Calculated properties

We ran r²SCAN+D3(BJ) on In3Si3PTe8 (space group #1) (near configuration) and found that its defect–defect interaction energy (negative if attractive) is 0.059 eV. When Rh8PbGe5Si2 (space group Pm) (far pair) is calculated with HISS (remark: doubtful: it includes the strain energy of another functional's geometry), the defect–defect interaction energy (negative if attractive) is 0.009 eV. We ran r²SCAN+D3(BJ) on Sc7TaPt2Pd4Zn2 (space group #160) (large pair separation) (remark: doubtful: the cells may differ in a second way, such as a distortion that only some of them made, so their differences needn't come from the stated change) and found that its defect–defect interaction energy (negative if attractive) is -0.466 eV. We ran DFT (PBEsol) on Al5B20C2N23 (space group #1) (pair in the middle configuration) (remark: doubtful: the cell isn't fully relaxed) and found that its defect–defect interaction energy (negative if attractive) is -0.926 eV. We ran DFT (PBEsol) on SrMo15 (space group #166) (large pair separation) (remark: doubtful) and found that its defect–defect interaction energy (negative if attractive) is 0.206 eV. When La6Pd9Au3Si2Sb10 (space group #1) (pair in the middle configuration) is calculated with hybrid DFT (HSE06) (remark: doubtful: it includes the strain energy of another functional's geometry), the defect–defect interaction energy (negative if attractive) is -0.027 eV. We ran r²SCAN+SOC on Ta4Ir4Al7Pb (space group #139) (pair in the middle configuration) (remark: doubtful: it includes the strain energy of another functional's geometry) and found that its defect–defect interaction energy (negative if attractive) is -0.149 eV. We ran PET-OMAD-S (machine-learned potential) on Zr6N7Br (space group #1) (near configuration) (remark: doubtful: the cells may differ in a second way, such as a distortion that only some of them made, so their differences needn't come from the stated change) and found that its defect–defect interaction energy (negative if attractive) is -5.308 eV.